{"compound": "[Au(C2HO4)(H2O)3]²⁺ complex in water", "system": "square planar, singlet, ligand bound by 1 carboxyl O, protonated at carboxyl O; ligand, in any protonation state: oxalate", "method": "ωB97M-V/SMD//B3LYP-D4 with no outer waters", "IAO partial charge of Au [e]": 1.59, "IAO charge on the oxalate ligand [e]": -0.44, "mean IAO partial charge on the H₂O ligands [e]": 0.28, "IAO charge on the most positive H [e]": 0.478}